According to PBEsol, AuIn [Pnma] (+2.4% uniaxial strain along [100]) has an electronic density of states near the Fermi level (within about 0.2 eV) of 0.301 states/eV per atom and a σ_uniaxial (tensile > 0) of 1.073 GPa.
According to r²SCAN+D3(BJ)-ATM, Hf2V3Rh [R-3m] has an electronic density of states near the Fermi level (within about 0.2 eV) of 0.550 states/eV per atom.